[r2SCAN] Au2Ag3 in R-3m: volume = 17.3 Å³ per atom
[PET-MAD-S 1.6 (machine-learned potential)] Mo4ZnGaC2 in P-6m2, hexagonal: volume = 13.3 Å³ per atom
[SevenNet-l3i5 (machine-learned potential)] Ba2ZrSnO6 in Fm-3m, cubic: volume = 15.0 Å³ per atom
[LDA] V2Co in I4/mcm, tetragonal: volume = 11.9 Å³ per atom